First-principles data

B31 nickel monosilicide, (001) facet, 14.0 Å thick; r²SCAN; work function 4.50 eV; vs measured: NiSi (Pnma): work function = 4.7 eV
FeCoNi (P3m1), (11-20) surface, 4.9 Å film; GGA-PBEsol; work function 4.40 eV
manganese antimonide (MnSb) (P6₃/mmc), (112̄0) facet, 8.0 Å thick; GGA-PBEsol; work function 4.35 eV
ordered W₀.₅Mo₀.₅N (P3̄m1), (101̄0) facet, 9.8 Å thick; PBE+rVV10L; work function 4.52 eV
HfTa2C3, (001) film, about 10 Å thick ({110} on the underlying cubic axes), with Nb for the outermost Ta; GGA-PBE; work function 4.13 eV
AlCu₃, film, in (111) orientation,, approximately 8 Å thick; optB88-vdW; work function 4.87 eV
FeSi-type AuBe, (001) facet, 11.6 Å thick; r2SCAN+D3(BJ)-ATM; work function 4.77 eV
CoFe (Cmmm), (100) facet, 6.9 Å thick; GGA-PBEsol; work function 4.18 eV
NbW2Mo2 (Fmmm), (010) surface, 9.0 Å film; GGA-PBE; work function 4.53 eV
Al₂Cu, film, in (101) orientation,, approximately 8 Å thick; GGA-PBE; work function 4.44 eV
vulcanite (CuTe) (Pmmn), sheet, 3 layers; revPBE+D3(BJ); work function 4.30 eV
Al₂Zn (P3̄m1), (101̄0) facet, 9.7 Å thick; r2SCAN+D4; work function 4.18 eV
Ni3Fe (Pmmn), (100) surface, 6.0 Å film; GGA-PBEsol; work function 5.15 eV
CsCl-type rhodium aluminide, (110) facet, 4.2 Å thick; GGA-PBEsol; work function 4.73 eV
HfTiSi2 (Pmn21), (100) surface, 3.7 Å film; GGA-PBEsol; work function 4.21 eV
NbSiTa, film, in (112̄0) orientation,, approximately 8 Å thick; GGA-PBE; work function 4.18 eV
hexagonal molybdenum disilicide, (0001) facet, 13.1 Å thick; GGA-PBE; work function 4.18 eV; vs measured: MoSi2 (I4/mmm): work function = 4.73 eV
tungsten diphosphide (WP₂) (C2/m), (100) facet, 14.8 Å thick; GGA-PBEsol; work function 4.66 eV
hcp rhodium (P6₃/mmc), (0001) facet, 10.8 Å thick; GGA-PBEsol; work function 5.34 eV; vs measured: Rh (Fm-3m): work function = 4.6 eV (photoelectric)
ordered Zr₀.₅Ti₀.₅Si (Pmn2₁), (100) facet, 5.6 Å thick; GGA-PBE; work function 3.87 eV
Sb₂Sn₂Ti₃ (C2/m), (100) facet, 13.1 Å thick; GGA-PBE; work function 3.91 eV
211 MAX phase AlCNb₂, (101̄0) facet, 5.4 Å thick; r²SCAN; work function 4.35 eV
beta-silver telluride (P2₁/c), (001) facet, 11.4 Å thick; optB88-vdW; work function 4.36 eV
SnCuS2 (P4mm), sheet, 3 layers; rev-vdW-DF2 (remark: doubtful); work function 4.37 eV